* trigonal PtS₂(0001) contacted by fcc Cu(100): r2SCAN+rVV10 with HSE06 band edges (remark: this method failed a lab check: a barrier's change between two metals on one substrate) φBn 0.50 eV, φBp 0.70 eV
* LaPt₅ deposited on Si(111): r2SCAN with HSE06 band edges (remark: this method failed its lab check) φBn 0.73 eV, φBp 0.39 eV
* Ag(001)/La-terminated La₂SiO₅(010) (X1 oxyorthosilicate structure) interface: r2SCAN+rVV10 with HSE06 band edges φBn 2.76 eV
* a-Be₀.₅Hf₀.₅O₀.₉₁N₀.₃₉/monolayer MoS₂ heterojunction: r2SCAN with hybrid band edges (remark: a learned potential made the glass; this method failed its lab check) ΔEc (insulator relative to the semiconductor) 2.311 eV, ΔEv (barrier for holes) 0.383 eV
* CoAl(110)/BN(0001) (layered boron nitride structure) interface: r2SCAN+rVV10 with HSE06 band edges φBn 3.74 eV
* C2/m Ni3Sn4(100) on Pna21 ZnSiN2(120): r2SCAN+rVV10 with HSE06 band edges (remark: this method failed a lab check: a barrier's change between two metals on one substrate) φBn 2.58 eV, φBp 2.30 eV
* Sc₃CoC₄ deposited on O-terminated diamond(110): r2SCAN with HSE06 band edges (remark: this method failed its lab check) φBn 3.36 eV, φBp 1.94 eV
* YRh₂ deposited on CdTe(001): r2SCAN with HSE06 band edges (remark: this method failed its lab check) φBn -0.01 eV, φBp 1.26 eV
* orthorhombic PdS₂(001) contacted by cubic ZrRh₃(100): r2SCAN+rVV10 with HSE06 band edges (remark: this method failed a lab check: a barrier's change between two metals on one substrate) φBn 0.47 eV, φBp 0.44 eV
* Ca2In on 3C-SiC(110): r2SCAN with HSE06 band edges (remark: this method failed its lab check) φBn 0.80 eV, φBp 1.42 eV
* a-Hf₀.₅La₀.₅O₁.₂₇N₀.₃₂/InSb heterojunction: r2SCAN with hybrid band edges (remark: a learned potential made the glass; this method failed its lab check) ΔEc (insulator relative to the semiconductor) 2.874 eV, ΔEv (barrier for holes) 1.534 eV
* Rh₃Se₈ deposited on AlN(0001̄): r2SCAN with HSE06 band edges (remark: this method failed its lab check) φBn 3.50 eV, φBp 2.11 eV